First-principles data

Calculations on Sn substituting for Hf (site 5 of 5) in Hf5Se7Te3 (P3m1) (1 in 15) with r²SCAN+D3(BJ) yield a density of states within about 0.4 eV of the Fermi level of 0.195 states/eV per atom. Calculations on a neutral As_Sb center in Zr10CrSb4As (C2, monoclinic) (supercell size: 32 atoms) with MGGAC yield a density of states within about 0.4 eV of the Fermi level of 0.775 states/eV per atom.